Simulation summary

Y2AgCu4Ga3 in C222, Si substituting for Ga (4-fold site), 1 in 9
functional: r2SCAN+SOC
remark: doubtful: it includes the strain energy of another functional's geometry
energy of substitution: 0.01 eV